First-principles data

According to r2SCAN+rVV10 on rescaled rev-vdW-DF2 geometries, subsurface interstitial S under the Si-terminated NbSi2(10-12) surface (1.0 S atoms/nm², most stable site up to 2.15 Å deep) (remark: the same calculation in rev-vdW-DF2 missed its lab check on pure metals; a host atom moved far off its site; metastable, as a structure with a displaced host atom lies over 1 eV lower) has a sulfur absorption energy from H₂S gas with release of H₂ gas (positive = endothermic) of 3.17 eV and a ΔE relative to on-surface S of 5.36 eV.
According to HSE06 on r2SCAN geometries, an In atom (with a share of the trapped electrons; neighbours O at 2.07, 2.10, 2.11 and 2.54 Å; nearest metal Ga at 2.67 Å; 1.87 Å from the defect) at an O vacancy holding one H (charge -1; as H on metal; the missing O was bonded to 3 In and 1 Ga; nearest metals Ga at 1.7 Å, In at 1.9 Å, In at 2.4 Å, In at 2.5 Å and In at 3.6 Å) in amorphous In-Ga oxide (In:Ga = 3:1) (remark: such values missed their lab check, which had only other elements; a learned potential made the glass; it may ionize in a larger cell; metals trap two of the electrons, and in HSE06 such forms are almost never as stable as charge +1) has an indium-115 quadrupolar coupling C_Q of 298 MHz and a ηQ of 0.56.
According to PBEsol on r2SCAN geometries, Sn on Ni's site in amorphous Ni50Ta50 (mean over sites) (remark: not checked against measurements; a learned potential made the glass; only 2 sites gave a value; sites were chosen for an easy hop of the host's atom) has a dopant–vacancy pair binding energy, adjacent Ni vacancy, positive if attractive of 0.36 eV.
At the optB88-vdW//rev-vdW-DF2 level, the elementary step CH₃CHCHC* + * → CH₂CHCHC* + H* on Ni₂Al₃(10-11) with Al termination (remark: not checked against measurements) shows a reaction energy relative to isolated adsorbed species, without coadsorbate interactions of -0.40 eV.